Simulation summary

[DFT-r2SCAN] W6Ta5Hf [C2/m, No. 12], neutral Ta monovacancy (site 2 of 3), calculated in a cell of 24 atoms: average outward relaxation of the first-neighbor shell around the defect = -0.083 Å, displacement d_max of the most displaced host atom = 0.094 Å
[DFT-r2SCAN] Bi2TiHf3P2 [P3m1, No. 156]: length of lattice vector a = 3.798 Å, lattice parameter c = 13.22 Å